At the PBE level, a neutral O vacancy (next to 1 Ge and 2 Mg) in Mg2SiGeO6 (Cm) (30-atom cell) shows a mean outward shift of the defect site's first shell of neighbours of 0.012 Å and a largest shift of a host atom of 0.239 Å.
According to r2SCAN, a neutral Hg vacancy in BaHg (Pm-3m) (32-atom cell) has a mean outward shift of the defect site's first shell of neighbours of 0.036 Å and a largest shift of a host atom of 0.036 Å.